{"formula": "near-interface O vacancy in SiO2/4H-SiC(11-20)", "case": "0.0 Å into the amorphous SiO2 from interface 1, total charge 0, reaction: Si-Si + H2O → Si-OH + H-Si", "xc": "r2SCAN", "remark": "one path at one site in one model; an end point may not be fully relaxed; may include a change elsewhere in the stack; only H's modes are counted; not checked against measurements", "zero-point energy contribution to the forward reaction barrier for hydrogen (¹H) [eV]": -0.181, "zero-point energy of the transition state minus that of the reactant state, with deuterium [eV]": -0.128, "ΔE_ZPE,rev (H) [eV]": -0.105, "ZPE correction to the reverse activation energy (D) [eV]": -0.074, "zero-point vibrational energy (ZPVE) correction to the energy of reaction, with H [eV]": -0.076, "reaction-energy shift from zero-point motion for ²H [eV]": -0.054}
{"formula": "Si dangling bond (two Si and one O back bonds) near the interface of La-doped HfO2/SiO2/Si(001)", "case": "0.5 Å into the Si from interface 1, the upper (001) face of Si against SiO2, total charge 0, reaction: Si• + H2 → Si-H + H", "xc": "r2SCAN", "remark": "one path at one site in one model; the released atom ends up bonded, not free; may include a change elsewhere in the stack; only H's modes are counted; the same calculation in HSE06 missed its lab check", "zero-point energy contribution to the forward reaction barrier for hydrogen (¹H) [eV]": -0.122, "zero-point energy of the transition state minus that of the reactant state, with deuterium [eV]": -0.086, "ΔE_ZPE,rev (H) [eV]": -0.230, "ZPE correction to the reverse activation energy (D) [eV]": -0.163, "zero-point vibrational energy (ZPVE) correction to the energy of reaction, with H [eV]": 0.108, "reaction-energy shift from zero-point motion for ²H [eV]": 0.077}
{"formula": "an O vacancy near the interface of amorphous Al2O3 on amorphous InGaZnO4", "case": "1.4 Å into the amorphous Al2O3 from interface 2, total charge +1, reaction: H in the O vacancy → the vacancy + H on a nearby anion", "xc": "r2SCAN", "remark": "one path at one site in one model; the products have a lower arrangement; only H's modes are counted; not checked against measurements", "zero-point energy contribution to the forward reaction barrier for hydrogen (¹H) [eV]": -0.087, "zero-point energy of the transition state minus that of the reactant state, with deuterium [eV]": -0.062, "ΔE_ZPE,rev (H) [eV]": -0.189, "ZPE correction to the reverse activation energy (D) [eV]": -0.134, "zero-point vibrational energy (ZPVE) correction to the energy of reaction, with H [eV]": 0.102, "reaction-energy shift from zero-point motion for ²H [eV]": 0.072}
{"formula": "oxygen atom at a regular site near the amorphous Al2O3/amorphous InGa3Zn2O8 interface", "case": "0.7 Å into the amorphous Al2O3 from interface 1, total charge +1, reaction: O-H → H on another O, sought towards the channel's middle", "xc": "r2SCAN", "remark": "one path at one site in one model; the reactants have a lower arrangement; only H's modes are counted; not checked against measurements", "zero-point energy contribution to the forward reaction barrier for hydrogen (¹H) [eV]": -0.150, "zero-point energy of the transition state minus that of the reactant state, with deuterium [eV]": -0.106, "ΔE_ZPE,rev (H) [eV]": -0.139, "ZPE correction to the reverse activation energy (D) [eV]": -0.098, "zero-point vibrational energy (ZPVE) correction to the energy of reaction, with H [eV]": -0.010, "reaction-energy shift from zero-point motion for ²H [eV]": -0.007}
{"formula": "near-interface Ga dangling bond with three N back-bonds at SiO2 on both polar faces of GaN", "case": "0.7 Å into the GaN from interface 1, the Ga face, (0001), of GaN against SiO2, total charge 0, reaction: among the atoms of Ga• + HCl, a step that breaks O-H and forms Ga-Cl", "xc": "r2SCAN", "remark": "one path at one site in one model; a more direct path may be much lower; a doubtful saddle; no saddle lies above both ends; the products have a lower arrangement; only H's modes are counted; not checked against measurements", "zero-point energy contribution to the forward reaction barrier for hydrogen (¹H) [eV]": -0.202, "zero-point energy of the transition state minus that of the reactant state, with deuterium [eV]": -0.143, "ΔE_ZPE,rev (H) [eV]": 0.000, "ZPE correction to the reverse activation energy (D) [eV]": 0.000, "zero-point vibrational energy (ZPVE) correction to the energy of reaction, with H [eV]": -0.202, "reaction-energy shift from zero-point motion for ²H [eV]": -0.143}
{"formula": "Ge DB with Ge_2O backbonding near the GeO2/Ge(001) interface", "case": "0.9 Å into the Ge from interface 1, total charge 0, reaction: Ge-H + H′2 → Ge-H′ + HH′", "xc": "r2SCAN", "remark": "one path at one site in one model; an end point may not be fully relaxed; more than one step, with one saddle converged; the path dips below its end; only H's modes are counted; not checked against measurements", "zero-point energy contribution to the forward reaction barrier for hydrogen (¹H) [eV]": -0.050, "zero-point energy of the transition state minus that of the reactant state, with deuterium [eV]": -0.036, "ΔE_ZPE,rev (H) [eV]": -0.040, "ZPE correction to the reverse activation energy (D) [eV]": -0.028, "zero-point vibrational energy (ZPVE) correction to the energy of reaction, with H [eV]": -0.011, "reaction-energy shift from zero-point motion for ²H [eV]": -0.008}
{"formula": "a regular O atom near the interface of amorphous HfO2 on amorphous In2O3", "case": "1.7 Å into the amorphous HfO2 from interface 2, total charge +1, reaction: O-H → H on another O, sought towards the channel's middle", "xc": "r2SCAN", "remark": "one path at one site in one model; the products have a lower arrangement; only H's modes are counted; not checked against measurements", "zero-point energy contribution to the forward reaction barrier for hydrogen (¹H) [eV]": -0.136, "zero-point energy of the transition state minus that of the reactant state, with deuterium [eV]": -0.097, "ΔE_ZPE,rev (H) [eV]": -0.123, "ZPE correction to the reverse activation energy (D) [eV]": -0.087, "zero-point vibrational energy (ZPVE) correction to the energy of reaction, with H [eV]": -0.014, "reaction-energy shift from zero-point motion for ²H [eV]": -0.010}
{"formula": "dangling bond on an N atom bonded to two Si atoms close to the interface of nitrided SiO2 with Si(001)", "case": "1.9 Å into the amorphous SiO2 from interface 2, total charge +1, reaction: N-H + H in a bond of the channel → bare N + H2", "xc": "r2SCAN", "remark": "one path at one site in one model; the H2 is bound to the site; an end point may not be fully relaxed; more than one step, with one saddle converged; the path dips below its start; the reactants have a lower arrangement; only H's modes are counted; not checked against measurements", "zero-point energy contribution to the forward reaction barrier for hydrogen (¹H) [eV]": -0.090, "zero-point energy of the transition state minus that of the reactant state, with deuterium [eV]": -0.064, "ΔE_ZPE,rev (H) [eV]": -0.048, "ZPE correction to the reverse activation energy (D) [eV]": -0.034, "zero-point vibrational energy (ZPVE) correction to the energy of reaction, with H [eV]": -0.042, "reaction-energy shift from zero-point motion for ²H [eV]": -0.030}
{"formula": "Si dangling bond (three Si back-bonds) near the interface of SiO2 on Si0.75Ge0.25(001) coherently strained to Si", "case": "0.8 Å into the Si0.75Ge0.25 from interface 2, total charge 0, reaction: Si-H → bare Si + H in a nearby bond", "xc": "r2SCAN", "remark": "one path at one site in one model; the products have a lower arrangement; only H's modes are counted; the same calculation in HSE06 missed its lab check", "zero-point energy contribution to the forward reaction barrier for hydrogen (¹H) [eV]": -0.068, "zero-point energy of the transition state minus that of the reactant state, with deuterium [eV]": -0.048, "ΔE_ZPE,rev (H) [eV]": -0.055, "ZPE correction to the reverse activation energy (D) [eV]": -0.039, "zero-point vibrational energy (ZPVE) correction to the energy of reaction, with H [eV]": -0.013, "reaction-energy shift from zero-point motion for ²H [eV]": -0.009}
{"formula": "O vacancy near the interface of m-HfO2(001) on a-SiO2", "case": "0.5 Å into the monoclinic HfO2 from interface 2, total charge +1, reaction: H in the O vacancy → the vacancy + H on a nearby anion", "xc": "r2SCAN", "remark": "one path at one site in one model; only H's modes are counted; not checked against measurements", "zero-point energy contribution to the forward reaction barrier for hydrogen (¹H) [eV]": -0.073, "zero-point energy of the transition state minus that of the reactant state, with deuterium [eV]": -0.051, "ΔE_ZPE,rev (H) [eV]": -0.140, "ZPE correction to the reverse activation energy (D) [eV]": -0.099, "zero-point vibrational energy (ZPVE) correction to the energy of reaction, with H [eV]": 0.067, "reaction-energy shift from zero-point motion for ²H [eV]": 0.047}
{"formula": "In dangling-bond defect (two In–P back bonds, one In–O) in the interfacial region of Al2O3 on In-terminated InP(001)", "case": "0.4 Å into the InP from interface 2, the lower cation-terminated (001) face of InP against Al2O3, total charge 0, reaction: In• + H2 → In-H + H", "xc": "r2SCAN", "remark": "one path at one site in one model; the released atom ends up bonded, not free; may include a change elsewhere in the stack; the end was held apart, and is no minimum; a doubtful saddle; no saddle lies above both ends; only H's modes are counted; not checked against measurements", "zero-point energy contribution to the forward reaction barrier for hydrogen (¹H) [eV]": -0.077, "zero-point energy of the transition state minus that of the reactant state, with deuterium [eV]": -0.054, "ΔE_ZPE,rev (H) [eV]": 0.000, "ZPE correction to the reverse activation energy (D) [eV]": 0.000, "zero-point vibrational energy (ZPVE) correction to the energy of reaction, with H [eV]": -0.077, "reaction-energy shift from zero-point motion for ²H [eV]": -0.054}
{"formula": "regular Zn-O bond near the boundary between an amorphous SiO2 layer and its amorphous InGaZnO4 underlayer (model 2)", "case": "0.1 Å into the amorphous SiO2 from interface 1, total charge 0, reaction: Zn-O + H2O → Zn-OH + H-O", "xc": "r2SCAN", "remark": "one path at one site in one model; the start is hardly a minimum; only H's modes are counted, with one too many at the saddle; not checked against measurements", "zero-point energy contribution to the forward reaction barrier for hydrogen (¹H) [eV]": -0.068, "zero-point energy of the transition state minus that of the reactant state, with deuterium [eV]": -0.048, "ΔE_ZPE,rev (H) [eV]": -0.059, "ZPE correction to the reverse activation energy (D) [eV]": -0.042, "zero-point vibrational energy (ZPVE) correction to the energy of reaction, with H [eV]": -0.008, "reaction-energy shift from zero-point motion for ²H [eV]": -0.006}
{"formula": "a regular O atom near the interface of amorphous Al2O3 on amorphous InGaZn4O7", "case": "0.2 Å into the amorphous InGaZn4O7 from interface 2, total charge +1, reaction: O-H → H on another O, sought towards the channel's middle", "xc": "r2SCAN", "remark": "one path at one site in one model; only H's modes are counted, with one too many at the saddle; not checked against measurements", "zero-point energy contribution to the forward reaction barrier for hydrogen (¹H) [eV]": -0.012, "zero-point energy of the transition state minus that of the reactant state, with deuterium [eV]": -0.008, "ΔE_ZPE,rev (H) [eV]": -0.019, "ZPE correction to the reverse activation energy (D) [eV]": -0.014, "zero-point vibrational energy (ZPVE) correction to the energy of reaction, with H [eV]": 0.008, "reaction-energy shift from zero-point motion for ²H [eV]": 0.006}
{"formula": "unsaturated bond on a Si atom bonded to three other Si atoms, close to the interface of Si2N2O on Si(001)", "case": "1.0 Å into the Si from interface 2, total charge 0, reaction: Si• + HF → Si-F + H", "xc": "r2SCAN", "remark": "one path at one site in one model; a route with other bond changes is lower; the released atom ends up bonded, not free; only H's modes are counted; not checked against measurements", "zero-point energy contribution to the forward reaction barrier for hydrogen (¹H) [eV]": -0.176, "zero-point energy of the transition state minus that of the reactant state, with deuterium [eV]": -0.125, "ΔE_ZPE,rev (H) [eV]": -0.110, "ZPE correction to the reverse activation energy (D) [eV]": -0.078, "zero-point vibrational energy (ZPVE) correction to the energy of reaction, with H [eV]": -0.066, "reaction-energy shift from zero-point motion for ²H [eV]": -0.047}
{"formula": "an O vacancy near the interface of amorphous Al2O3 on amorphous In3GaZn2O8", "case": "1.7 Å into the amorphous In3GaZn2O8 from interface 2, total charge +2, reaction: H in the O vacancy + H on a nearby anion → the vacancy + H2", "xc": "r2SCAN", "remark": "one path at one site in one model; may include a change elsewhere in the stack; the products have a lower arrangement; only H's modes are counted, with one too many at the saddle; not checked against measurements", "zero-point energy contribution to the forward reaction barrier for hydrogen (¹H) [eV]": -0.093, "zero-point energy of the transition state minus that of the reactant state, with deuterium [eV]": -0.066, "ΔE_ZPE,rev (H) [eV]": -0.018, "ZPE correction to the reverse activation energy (D) [eV]": -0.013, "zero-point vibrational energy (ZPVE) correction to the energy of reaction, with H [eV]": -0.075, "reaction-energy shift from zero-point motion for ²H [eV]": -0.053}
{"formula": "dangling bond on an N atom bonded to two Si, near Si3N4/polar-Al0.25Ga0.75N interfaces", "case": "5.5 Å into the amorphous Si3N4 from interface 1, the metal face, (0001), of Al0.25Ga0.75N against Si3N4, total charge 0, reaction: N• + H2 → N-H + H", "xc": "r2SCAN", "remark": "one path at one site in one model; the released atom ends up bonded, not free; the start is hardly a minimum; only H's modes are counted; not checked against measurements", "zero-point energy contribution to the forward reaction barrier for hydrogen (¹H) [eV]": -0.071, "zero-point energy of the transition state minus that of the reactant state, with deuterium [eV]": -0.050, "ΔE_ZPE,rev (H) [eV]": -0.068, "ZPE correction to the reverse activation energy (D) [eV]": -0.048, "zero-point vibrational energy (ZPVE) correction to the energy of reaction, with H [eV]": -0.003, "reaction-energy shift from zero-point motion for ²H [eV]": -0.002}